Zr₂Pt₉Bi intermetallic (#123); r2SCAN; heat of formation: -0.74 eV atom⁻¹
Ca₄Pd₃Au intermetallic (#25); r2SCAN; heat of formation: -0.73 eV atom⁻¹
Cr2P3O10 (P21/m); r2SCAN+U; heat of formation: -2.36 eV atom⁻¹
La5Ru2Sb (I4/mcm); r2SCAN; heat of formation: -0.59 eV atom⁻¹